When tetragonal (P42/nmc) Hf0.5Zr0.5O2 (clamped to the polar phase's (101) plane at -3% biaxial strain, in its own lowest orientation, one quasi-random Hf16Zr16O64 cell) is calculated with r²SCAN+rVV10, the mean bond length around O is 2.122 angstrom.
When tetragonal (P42/nmc) ZrO2 with uncompensated vacancies on 3.12% of the O sites (clamped to the polar phase's (111) plane at -2% biaxial strain, in its own lowest orientation, Zr32O62 cell) is calculated with r²SCAN+rVV10, the mean bond length around O is 2.145 angstrom.